DFT results

Within HSE06 hybrid DFT, a neutral Po vacancy in Ga2Ag2Se3Po (C2) (32-site supercell, all Δμ = 0 relative to the elemental phases) is found to have a formation energy of 1.6 eV. A neutral Tl vacancy (next to 4 Br, 2 I and 1 Tl) in ordered TlBr0.6I0.4 (C2/m) (30-site supercell, all Δμ = 0 relative to the elemental phases) was studied in DFT-LDA (remark: doubtful: it includes the strain energy of another functional's geometry), where its formation energy equals 1.8 eV. Within GGA-PBEsol, a neutral Al vacancy in LaAlGeO5 (C2/c) (48-atom cell, from the pure elements) (remark: doubtful) is found to have a formation energy of 11.8 eV. A neutral In-on-Te antisite (site 2 of 3) in InBa2Te4 (P2_1/m) (28-site supercell, all Δμ = 0 relative to the elemental phases) was studied in r2SCAN meta-GGA (remark: doubtful: the k-mesh, or the interpolation on it, may be too coarse), where its formation energy equals 2.1 eV. Within PET-OMAD-S (machine-learned potential), a neutral Ti vacancy (13-fold site) in PtTi6Ge2 (P-62m) (27-site supercell, all Δμ = 0 relative to the elemental phases) is found to have a formation energy of 3.1 eV. A neutral O interstitial in Ag7Cu (I4/mmm) (32-atom cell, Ag-rich) was studied in r2SCAN meta-GGA (remark: doubtful), where its formation energy equals -0.1 eV. A neutral Mo vacancy in MoVSe4 (Pmma) (24-atom cell, from the pure elements) was studied in rVV10, where its formation energy equals 3.2 eV. Within SOGGA11, a neutral Co vacancy (site 1 of 2) in Al4Co3Rh (P4/mmm) (32-site supercell, all Δμ = 0 relative to the elemental phases) (remark: doubtful: it includes the strain energy of another functional's geometry) is found to have a formation energy of 0.9 eV. Within PET-OMAD-S (machine-learned potential), a neutral interstitial H atom in Zn4PdSc (F-43m) (24-site supercell, all Δμ = 0 relative to the elemental phases) is found to have a formation energy of 0.8 eV. A neutral V-on-In antisite in V6MnIn (Pm-3) (32-atom cell, from the pure elements) was studied in GGA-PBEsol, where its formation energy equals -0.7 eV. Within mBEEF, a neutral Sc-on-Y antisite (site 1 of 3) in InSc4Y3N8 (Cm) (32-site supercell, all Δμ = 0 relative to the elemental phases) (remark: doubtful: it includes the strain energy of another functional's geometry) is found to have a formation energy of -0.4 eV. A neutral interstitial H atom in IrNiKCl6 (P312) (27-site supercell, all Δμ = 0 relative to the elemental phases) was studied in optB88-vdW (remark: doubtful: it includes the strain energy of another functional's geometry), where its formation energy equals 0.6 eV. A neutral Al interstitial in InGa5Al2N8 (P3m1) (48-atom cell, from the pure elements) was studied in HSE06 hybrid DFT (remark: doubtful: it includes the strain energy of another functional's geometry), where its formation energy equals 5.7 eV. A neutral interstitial O atom in Zr6HfN7 (C2/m) (28-site supercell, all Δμ = 0 relative to the elemental phases) was studied in r2SCAN+D3(BJ), where its formation energy equals -0.7 eV. Within SevenNet-0 (machine-learned potential), a neutral In vacancy (site 1 of 3) in Ga4In3AsSb6 (Cm) (42-site supercell, all Δμ = 0 relative to the elemental phases) is found to have a formation energy of 0.9 eV. A neutral S vacancy in a sheet of PtS2 (S-rich case, periodic cell with 36 atoms) was studied in r2SCAN meta-GGA, where its formation energy equals 2.0 eV. Within HSE06 hybrid DFT, a neutral Te-on-Zn antisite in K2ZnTe2 (C2/c) (30-atom cell, from the pure elements) (remark: doubtful: it includes the strain energy of another functional's geometry) is found to have a formation energy of 2.4 eV. A neutral Pt vacancy in Al4Ni2PtRu (P4mm) (32-site supercell, all Δμ = 0 relative to the elemental phases) was studied in optB88-vdW (remark: doubtful: it includes the strain energy of another functional's geometry), where its formation energy equals 1.4 eV. Within rVV10, a neutral Mo vacancy (site 1 of 2) in SnVMo2S8 (P3m1) (36-site supercell, all Δμ = 0 relative to the elemental phases) is found to have a formation energy of 5.1 eV. A neutral Cu-on-W antisite (14-fold site) in Al4CuRuW2 (Pmm2) (32-site supercell, all Δμ = 0 relative to the elemental phases) was studied in r2SCAN+SOC, where its formation energy equals -0.4 eV. A neutral Se-on-Mo antisite in VMoS2Se2 (P-6m2) (24-site supercell, all Δμ = 0 relative to the elemental phases) was studied in r2SCAN+D3(BJ), where its formation energy equals 5.7 eV. A neutral Pd vacancy (site 2 of 2) in Pd3Ti (I4/mmm) (Pd-rich case, periodic cell with 32 atoms) was studied in MACE-MPA-0 (machine-learned potential), where its formation energy equals 1.9 eV. A neutral Cu vacancy (7-fold site) in Zn2Cu7Ca3 (C2/m) (36-site supercell, all Δμ = 0 relative to the elemental phases) was studied in r2SCAN meta-GGA, where its formation energy equals 0.9 eV. A neutral Mn vacancy (site 1 of 3) in RuMn5Nb6 (Immm) (24-site supercell, all Δμ = 0 relative to the elemental phases) was studied in MACE-MPA-0 (machine-learned potential), where its formation energy equals 1.8 eV.